DFT results

Within HSE06 + Boltzmann transport with a constant mean free path, NiPdAs (space group #189) (r2SCAN structure) (remark: the same calculation in r2SCAN missed its lab check) is found to have a Hall carrier concentration n_H at 295 K (from the magnitude of the mean R_H) of 20.4 ×10²² cm⁻³ and a Hall mobility at 295 K normalized to a 1 nm mean free path of 0.215 cm²/(V s).
An O vacancy (charge +1; the missing O was bonded to 1 Ga and 2 Zn; nearest metals Ga at 1.8 Å, Zn at 2.6 Å, Zn at 2.8 Å, In at 3.0 Å and Ga at 3.7 Å) in amorphous InGaZnO4 of low density (4.75 g/cm³) was studied in HSE06 on r2SCAN geometries (remark: not checked against measurements; a learned potential made the glass; this form is never the stable one in HSE06), where its rms EPR linewidth ΔB_rms (whole pattern, In, Ga and H hyperfine structure) equals 121.5 mT, its standard deviation σ of the entire In, Ga and H hyperfine pattern in ESR after removing the nucleus with the largest contribution equals 2.6 mT and its effective fraction of the ~170-atom cell over which the spin is delocalised (participation ratio) equals 0.022.